monoclinic libethenite (Cu$_2$(PO$_4$)(OH)) | DFT (r2SCAN) | electron effective mass at 15° from the normal to the bc plane 5.7 m_e | electron effective mass along b 16 m_e | effective mass m$_n$* for electrons 15° away from the c axis 25 m_e
Br (Cmce) | r2SCAN+rVV10 | electron effective mass along the c axis 1.2 m_e | electron effective mass along b 2.2 m_e | electron mass parallel to the a-axis 24 m_e
C12H12AgN3O5 (P-1) | r2SCAN+rVV10 | electron effective mass at 16° from the a axis 4.2 m_e | electron effective mass at 5° from [1$\bar{1}$$\bar{1}$] 8.1 m_e | effective mass of electrons (24° from the normal to the a–c plane) 37 m_e
Rb$_2$ScInTe$_4$ (I$\bar{4}$2m, No. 121) | r2SCAN+rVV10 | effective mass of electrons in the (001) plane 14 m_e | electron effective mass along the c axis 1.1 m_e
Cs2Ag2ThSe4 (C2/m) | r2SCAN+rVV10 | electron effective mass along b 0.50 m_e | effective mass m$_n$* for electrons 11° away from the c axis 0.58 m_e | electron effective mass at 11° from the normal to the bc plane 2.3 m_e
RbK2GdV2O8 (P-3m1) | DFT (r2SCAN) | effective mass of electrons in the (001) plane 1.3 m_e | electron effective mass along the c axis 3.5 m_e
K$_3$U$_2$NpO$_9$ (P$\bar{3}$m1, No. 164) | DFT (r2SCAN) | effective mass of electrons in the (001) plane 20 m_e | electron effective mass along the c axis 26 m_e
CaSiO$_3$ (C2/m, No. 12) | DFT (r2SCAN) | electron effective mass at 13° from the a axis 0.46 m_e | electron effective mass along b 0.52 m_e | m$_e$* at 13° from the ab-plane normal 0.53 m_e
PbHfGe$_2$O$_7$ (C2, No. 5) | DFT (r2SCAN) | effective mass m$_n$* for electrons 22° away from the c axis 1.0 m_e | electron effective mass along b 1.6 m_e | electron effective mass at 4° from [101] 4.6 m_e
CuScS$_2$ (R3m, No. 160) | DFT (r2SCAN) | effective mass of electrons in the (001) plane 0.65 m_e | electron effective mass along the c axis 1.7 m_e
Sr2Cr2O7 (C2/m) | r2SCAN+U | m$_e$* at 36° from the ab-plane normal 4.0 m_e | electron effective mass along b 5.6 m_e | electron effective mass at 36° from the a axis 18 m_e
Sr$_2$GdTaO$_6$ (C2/m, No. 12) | DFT (r2SCAN) | electron effective mass along b 0.46 m_e | effective mass m$_n$* for electrons 3° away from the c axis 0.58 m_e | electron effective mass at 3° from the normal to the bc plane 4.2 m_e
Cs$_4$Pm$_3$TmS$_8$ (R$\bar{3}$m, No. 166) | r2SCAN+rVV10 | effective mass of electrons in the (001) plane 0.49 m_e | electron effective mass along the c axis 0.62 m_e
NaBCl4 (I-42m) | DFT (r2SCAN) | effective mass of electrons in the (001) plane 0.63 m_e | electron effective mass along the c axis 0.57 m_e
Cs2Li2BaBr6 (C2/m) | r2SCAN+rVV10 | m$_e$* at 3° from the ab-plane normal 0.39 m_e | effective mass of electrons in the plane perpendicular to that direction 0.45 m_e
SrCuScTeS$_2$ (Cmcm, No. 63) | DFT (r2SCAN) | electron mass parallel to the a-axis 0.44 m_e | electron effective mass along the c axis 1.5 m_e | electron effective mass along b 3.6 m_e
Pb$_2$MgO$_5$ (Cmcm, No. 63) | DFT (r2SCAN) | electron effective mass along the c axis 0.20 m_e | electron mass parallel to the a-axis 0.24 m_e | electron effective mass along b 0.24 m_e
VOF$_3$ (Cmc2$_1$, No. 36) | r2SCAN+rVV10 | electron effective mass along the c axis 1.6 m_e | electron effective mass along b 6.2 m_e
C8H6Br2HgN4 (P21/c) | r2SCAN+rVV10 | electron effective mass along b 1.6 m_e | electron effective mass along [101] 4.5 m_e
RbMnPaN$_3$ (P2$_1$/m, No. 11) | DFT (r2SCAN) | electron effective mass along b 1.3 m_e | electron effective mass along the c axis 3.2 m_e
Pb$_5$MnS$_6$ (C2/m, No. 12) | r2SCAN+rVV10 | electron effective mass at 13° from the normal to the bc plane 0.21 m_e | effective mass m$_n$* for electrons 13° away from the c axis 0.25 m_e | electron effective mass along b 0.31 m_e
Nb$_3$Br$_8$ (P$\bar{3}$m1, No. 164) | r2SCAN+rVV10 | effective mass of electrons in the (001) plane 4.0 m_e
AmTe$_2$O$_5$Br (I4/mmm, No. 139) | r2SCAN+rVV10 | effective mass of electrons in the (001) plane 6.0 m_e
K$_2$Li$_2$IrO$_4$ (C2/m, No. 12) | DFT (r2SCAN) | electron effective mass along b 0.80 m_e | electron effective mass at 4° from the a axis 2.2 m_e | m$_e$* at 4° from the ab-plane normal 29 m_e